DFT results

LAK on r²SCAN geometries predicts that an In atom (bonded to 6 O; 2.69 Å from the defect) at interstitial H (charge +1; as a hydroxyl; nearest metals Zn at 2.4 Å, Zn at 2.4 Å, Zn at 2.4 Å, Ga at 2.4 Å and In at 2.7 Å) in amorphous InGaZnO4 with a low mass density of 5.53 g cm⁻³ (remark: such values missed their lab check, which had only other elements; a learned potential made the glass) has an indium-115 quadrupolar coupling C_Q of 224 MHz.
DFT-r2SCAN gives C on O's site in alpha-quartz SiO2 (space group P3221) (net spin 1 μB at charge +1 and 2 μB at charge 0, in a metastable form at charge +1) (remark: one charge is never the lowest (negative U); such values missed their lab check) a 1D effective phonon energy ħΩ, charge +1, +1/0 CCD of 32 meV, a relaxation energy in charge state 0, from the equilibrium geometry of charge state +1 of 1.12 eV, a Huang–Rhys factor for lattice relaxation after the charge-state change +1 → 0, evaluated in charge state 0 of 23, a 1D effective phonon energy ħΩ, charge 0, +1/0 CCD of 38 meV and a FWHM at 0 K of the luminescence from electron capture by a centre of charge +1 of 0.64 eV.